1. Pd₈Zn₃As₂ [Cmmm, No. 65]: DFT (r2SCAN) density of states at the Fermi energy 0.24 per eV per atom
2. K₂H₇P₃O₉ [P-1, No. 2]: DFT (r2SCAN) hole effective mass at 15 degrees from the crystallographic c direction 6.8 m_e, m* of holes at 15° from the normal to (100) 20 m_e
3. Ba₂V₂O₇ (barium pyrovanadate) [P-1, No. 2]: r2SCAN shifted to the HSE06 gap long-wavelength index of refraction 1.92, ε_∞ 3.68, refractive index n (λ = 589 nm) 1.96, Δn(λ → ∞) 0.050, Δn at 589 nm 0.055, Abbe's number 31
4. VTcSe4 [Cm]: r2SCAN+rVV10 average Bader charge of V 1.34 e, average Bader charge of Tc 0.62 e, average Bader charge of Se -0.49 e
5. In5Ga5Bi [P-6m2]: DFT (r2SCAN) calculated bandgap 0.00 eV
6. SrSn₅Se₆ [C2/m, No. 12]: r2SCAN+rVV10 stiffness coefficient c44 42.3 GPa, stiffness coefficient c55 42.1 GPa, stiffness coefficient c66 24.7 GPa, stiffness coefficient c15 -14.9 GPa, stiffness coefficient c25 24.9 GPa, stiffness coefficient c35 4.9 GPa
7. ZrCu₆Al₆ [Immm, No. 71]: DFT (r2SCAN) color coordinate L* 79, a* (CIELAB colour) 0.00, yellowness (b*) 2, chroma in the CIE L*a*b* colour space 2
8. Sr₃InAs₃ [Pnma, No. 62]: r2SCAN+rVV10 principal component of the electric field gradient at the indium site -2.43 ×10²¹ V/m², asymmetry parameter of the electric field gradient at In 0.87, size of the In NMR quadrupolar coupling C_Q 45.3 MHz, position of the highest-frequency peak in the indium NQR spectrum 7.07 MHz